{"formula": "scolecite (CaAl2Si3O10·3H2O)", "xc": "DFT (r2SCAN)", "field gradient Vzz (Ca) [×10²¹ V/m²]": 1.55, "field gradient's asymmetry (Ca)": 0.96, "quadrupole coupling size (Ca) [MHz]": 1.53, "highest NQR line (Ca) [MHz]": 0.296}
{"formula": "BiCu3Cr4O12", "sg": "Im-3, #204", "xc": "r2SCAN+U", "highest NQR line (O) [MHz]": 0.466}